First-principles data

DD-PBE0 on HSE06 geometries predicts that a Ni-on-Hf substitution in monoclinic HfO2 in #14 (charge +1, spin 1/2, about C1 symmetry, nucleus: Hf with 7 O at 2.03 to 2.40 Å, 2.4 Å from the atom with the most spin) (remark: hardly checked against measurements for such a metal; a lower, rearranged state exists; the ground state is unsure; the isotropic part lacks core polarization) has an A_iso(¹⁷⁷Hf) of -11.1 MHz and a dipolar ¹⁷⁷Hf hyperfine coupling constant T (A∥ = a_iso + 2T) of -0.54 MHz.
PBEsol on HSE06 geometries predicts that a B-on-Si substitution in zircon-type HfSiO4 (charge 0, spin 1/2, about Cs symmetry, nucleus: Hf with 8 O at 2.08 to 2.37 Å, 2.37 Å from the atom with the most spin) (remark: the isotropic part lacks core polarization) has an A_iso(¹⁷⁷Hf) of -8.95 MHz and a dipolar ¹⁷⁷Hf hyperfine coupling constant T (A∥ = a_iso + 2T) of -0.38 MHz.
DD-PBE0 on HSE06 geometries gives N on O's site in HfZrO4 in Pc (polar orthorhombic phase, Hf and Zr in alternate (001) planes, charge 0, spin 1/2, on the O site with 2 Hf and 1 Zr at a mean 2.11 Å, about C1 symmetry, nucleus: Hf with 1 N at 2.10 Å and 6 O at 2.11 to 2.24 Å, 2.1 Å from the atom with the most spin) (remark: this charge is never the stable one; the isotropic part lacks core polarization) an A_iso(¹⁷⁷Hf) of -25.4 MHz and a dipolar ¹⁷⁷Hf hyperfine coupling constant T (A∥ = a_iso + 2T) of 0.64 MHz.